Computed values

La7Te8 [Cmcm] was studied in r2SCAN+rVV10, where its D_calc equals 6.32 g/cm³, its energy relative to competing phases equals 23 meV atom⁻¹, its cohesive energy equals 5.14 eV/atom and its N(E_F) equals 0.52 per eV per atom. Within DFT (r2SCAN), CdZnSi2As4 [I-4] is found to have a theoretical VBM–CBM gap of 1.28 eV. Within DFT (r2SCAN), Lu9Fe5C9 [P21/m] is found to have a compression modulus of 123 GPa. LiAl3SnSb2 [Imm2] (temperature: 300, carriers: holes, doping: 19) was studied in AMSET in r2SCAN with spin-orbit coupling, where its μ_p at 300 K from AMSET equals 476 cm2/V·s, its S (AMSET, p = 10¹⁹ cm⁻³, T = 300 K) equals 233 μV/K and its AMSET power factor S²σ at optimal hole doping at 300 K equals 26.4 μW/(cm K²).